Q: What does vdW-DF2 give for Ba2SrAu3In9 [Fmm2, No. 42] (remark: doubtful: it includes the strain energy of another functional's geometry)?
A: The formation energy is -0.35 eV atom⁻¹.

Task: estimate the PET-OMat-S (machine-learned potential) result for Si4GeCSn2 [Pm, No. 6].
Answer: formation energy 0.34 eV atom⁻¹

Task: estimate the OFR2 result for TiHf6Zr2 [Amm2, No. 38].
Answer: formation energy 0.05 eV atom⁻¹

Task: estimate the PET-MAD-S 1.6 (machine-learned potential) result for MgIrP [P2_1/c, No. 14].
Answer: formation energy -0.70 eV atom⁻¹